the reaction CHC* → CH* + C* on Ru(0001) precovered with 3.9 CO per nm², 1.02 nm² cell by RPBE//rev-vdW-DF2 (remark: not checked against measurements) -> surface reaction energy ΔE, each adsorbate in its own cell -0.12 eV
reaction AlH(hfac)* → Al(hfac)* + H* on Ir(111), hfac: hexafluoroacetylacetonate by r2SCAN+rVV10//rev-vdW-DF2 (remark: this method puts whole depositions too far uphill; a bond is so stretched that an adsorbate may be little more than its pieces) -> surface reaction energy ΔE, each adsorbate in its own cell 0.12 eV